| formula | space group | theory | remark | energy of mixing from MgO and ZnO in the Pm-3n structure [meV/atom] |
|---|---|---|---|---|
| Zn₅MgO₆ | #115 | r²SCAN | doubtful: it includes the strain energy of another functional's geometry | -2.782 |